Calculated properties

[Boltzmann equation in the hybrid HSE06, with Li's mass set to 23] Li2MnGeO4 (Pmn21), temperature: 300, mass of: Li, mass: 23.0 (remark: without scattering by spins): b-axis lattice thermal conductivity κ_lat at 300 K with mass substitution on one element (HSE06, phonon BTE) = 6.60 W/(m·K), c-axis lattice thermal conductivity κl at T = 300 K from Boltzmann transport with the HSE06 hybrid functional and a modified mass for one element = 9.23 W/(m·K)
[Boltzmann equation in the hybrid HSE06, with Y's mass set to 157.2] orthorhombic Y3Gd5O12 (I212121, #24), temperature: 300, mass of: Y, mass: 157.2 (remark: without scattering by spins): b-axis lattice thermal conductivity κ_lat at 300 K with mass substitution on one element (HSE06, phonon BTE) = 10.44 W/(m·K), c-axis lattice thermal conductivity κl at T = 300 K from Boltzmann transport with the HSE06 hybrid functional and a modified mass for one element = 10.29 W/(m·K)
[Boltzmann equation in the hybrid HSE06, with Sr's mass set to 300] triclinic V4SrO10 (P-1, #2), temperature: 300, mass of: Sr, mass: 300.0 (remark: without scattering by spins): b-axis lattice thermal conductivity κ_lat at 300 K with mass substitution on one element (HSE06, phonon BTE) = 2.67 W/(m·K), c-axis lattice thermal conductivity κl at T = 300 K from Boltzmann transport with the HSE06 hybrid functional and a modified mass for one element = 1.29 W/(m·K)
[Boltzmann equation in the hybrid HSE06, with O's mass set to 48] rhombohedral GdLaO2 (R-3m, #166), temperature: 300, mass of: O, mass: 48.0 (remark: without scattering by electrons or spins, k-mesh untested; metallic, and in good metals electrons carry most of the heat; the lattice part leaves out scattering by electrons, so may be too high): b-axis lattice thermal conductivity κ_lat at 300 K with mass substitution on one element (HSE06, phonon BTE) = 13.80 W/(m·K), c-axis lattice thermal conductivity κl at T = 300 K from Boltzmann transport with the HSE06 hybrid functional and a modified mass for one element = 8.58 W/(m·K)
[Boltzmann equation in the hybrid HSE06, with O's mass set to 64] MgCrVO4 (Imma), temperature: 300, grain: 50, mass of: O, mass: 64.0 (remark: without scattering by spins): b-axis lattice thermal conductivity κ_lat at 300 K with mass substitution on one element (HSE06, phonon BTE) = 19.10 W/(m·K), c-axis lattice thermal conductivity κl at T = 300 K from Boltzmann transport with the HSE06 hybrid functional and a modified mass for one element = 18.70 W/(m·K), average lattice thermal conductivity at 300 K for a grain size of 50 nm (BTE, HSE06, atomic mass of one element changed) = 7.84 W/(m·K)